According to optB88-vdW//rev-vdW-DF2, O2 on Cp-precovered Ru(10-15) (1.8 Cp/nm²) (slab cell with a surface area of 1.69 nm²) (remark: the same calculation in rev-vdW-DF2 missed its lab check on clean surfaces; the program warned about an electronic state; an adsorbed state may be short-lived; only a state on top of the layer, and a chemisorbed one may have been missed; it may split as it lands) has an adsorption energy E_ads (negative = bound) of -0.27 eV.
At the rev-vdW-DF2//r²SCAN+rVV10 level, SiHCl3 adsorbed on bare rutile-phase SnO2(110) (molecular adsorption, coverage 0.78 nm⁻²) (remark: not checked against measurements; depends on the slab's thickness; at best metastable, as a reacted form is lower in r2SCAN+rVV10) shows an adsorption energy (negative if bound) of -0.87 eV.
According to optB88-vdW//rev-vdW-DF2, RhH(CO)4(ads) on NH-precovered Rh(111) with a NH areal density of 6.0 × 10^14 cm⁻² (slab cell with a surface area of 1.01 nm²) (remark: the same calculation in rev-vdW-DF2 missed its lab check on clean surfaces; a bond is so stretched that an adsorbate may be little more than its pieces; the layer rearranges into a higher form than its reference, and a lower one may exist; an adsorbed state may be short-lived; it may split as it lands) has an adsorption energy E_ads (negative = bound) of -2.84 eV and a ΔE_ads relative to the clean surface (positive = weaker adsorption) of 0.79 eV.
At the optB88-vdW//rev-vdW-DF2 level, Cl/WSi2(112) (tetragonal, Si termination, O precoverage 2.4 nm⁻²) (slab cell with a surface area of 1.24 nm²) (remark: the same calculation in rev-vdW-DF2 missed its lab check on clean surfaces; the surface itself rearranges; the layer has a lower arrangement that the search missed) shows an adsorption energy E_ads (negative = bound) of -3.99 eV and a ΔE_ads relative to the clean surface (positive = weaker adsorption) of -0.19 eV.
According to RPBE-D3//r²SCAN+rVV10, trisilylamine adsorbed on hydroxylated monoclinic HfO2(-111), with 2.3 terminal OH, 2.3 bridging OH and 2.3 H2O per nm² (molecular adsorption, coverage 0.76 nm⁻²) (remark: not checked against measurements) has an adsorption energy (negative if bound) of -0.32 eV.
At the RPBE-D3//r²SCAN+rVV10 level, SiH2Cl2 on bare Ge(111)-(2×2) featuring adatoms and rest atoms (molecular adsorption, coverage 0.60 nm⁻²) (remark: the same calculation in r2SCAN+rVV10 missed its lab check; at best metastable, as a reacted form is lower in r2SCAN+rVV10) shows an adsorption energy (negative if bound) of -0.38 eV.
At the r²SCAN+rVV10 level, AlMe2(OiPr) adsorbed on amorphous Al2O3 with 7.2 F per nm² (coverage 0.90 per nm², intact) (remark: not checked against measurements; one small patch, and a learned potential made the glass; counts from the monomer, though the vapour can be largely dimers; the surface is metastable, as it has a lower form; a bond of the surface opens) shows an adsorption energy (negative if bound) of -2.81 eV.
At the optB88-vdW//rev-vdW-DF2 level, AlCl on Al/Ru-terminated RuAl(110) (remark: the same calculation in rev-vdW-DF2 missed its lab check) shows an adsorption energy E_ads (negative = bound) of -2.95 eV and an E_form (ref. Al(s), HCl(g), H2(g)) of -2.75 eV.
At the rev-vdW-DF2 level, (CH3)3CNH2(ads) on (CH3)3CN-precovered Mo(110) with a (CH3)3CN areal density of 2.9 × 10^14 cm⁻² (slab cell with a surface area of 1.75 nm²) (remark: this method missed its lab check on clean surfaces) shows an adsorption energy E_ads (negative = bound) of -0.41 eV.
At the rev-vdW-DF2 level, Si3H8 adsorbed on Si-terminated NbSi2(10-12) precovered with 9.1 Cl per nm² (1.53 nm² cell) (remark: this method missed its lab check on clean surfaces; the surface itself rearranges; an adsorbed state may be short-lived; it may split as it lands; the layer has a lower arrangement that the search missed; the search may have missed a lower arrangement of the layer; may include a further rebuilding of the surface) shows an adsorption energy E_ads (negative = bound) of -0.50 eV.
According to rev-vdW-DF2, MoO2Br2* on tetragonal MoSi2(110) (Mo/Si termination) (remark: this method missed its lab check) has an adsorption energy E_ads (negative = bound) of -3.97 eV and a formation energy relative to Mo(s), HBr(g), H2O(g) and H2(g) of -4.60 eV.
According to HSE06-D3//r²SCAN+rVV10, ZrCl4 on AlN(10-10) with every surface Al bonded to one F and every surface N bonded to one H (molecular adsorption, coverage 1.08 nm⁻²) (remark: not checked against measurements) has an adsorption energy (negative if bound) of -1.51 eV.
According to HSE06-D3//r²SCAN+rVV10, MeOH adsorbed on GaAs(110), with one OH on each top Ga and one H on each top As (molecular adsorption, coverage 0.74 nm⁻²) (remark: not checked against measurements; the surface is metastable, as it has a lower form) has an adsorption energy (negative if bound) of -0.76 eV.
At the RPBE//rev-vdW-DF2 level, adsorbed O3 on Ir(211) with preadsorbed O at 9.1 atoms/nm² (slab cell with a surface area of 1.09 nm²) (remark: the same calculation in rev-vdW-DF2 missed its lab check on clean surfaces; the layer rearranges into a higher form than its reference, and a lower one may exist; an adsorbed state may be short-lived; it may split as it lands; the layer has a lower arrangement that the search missed; the search may have missed a lower arrangement of the layer) shows an adsorption energy E_ads (negative = bound) of -0.03 eV.
At the rev-vdW-DF2//r²SCAN+rVV10 level, CH4 adsorbed on α-cristobalite SiO2(101) with 4.9 Cl per nm² (coverage 0.61 per nm², intact) (remark: not checked against measurements) shows an adsorption energy (negative if bound) of -0.12 eV.
According to r²SCAN+rVV10, InMe3 adsorbed on β-Si3N4(0001) with 6.0 Cl and 6.0 NH per nm² (molecular adsorption, coverage 0.67 nm⁻²) (remark: not checked against measurements; at best metastable, as a reacted form is lower in r2SCAN+rVV10) has an adsorption energy (negative if bound) of -0.45 eV.